DFT results

[r2SCAN+rVV10] CeTe2Br2 (space group C2/m, no. 12): mean Bader atomic volume of cerium = 20.1 Å^3, mean Bader atomic volume of tellurium = 40.4 Å^3, mean Bader atomic volume of bromine = 36.5 Å^3
[r2SCAN+rVV10] DyNpPo4 (space group Imm2, no. 44): average Dy Bader charge = 1.65 e, average Np Bader charge = 1.50 e, average Po Bader charge = -0.79 e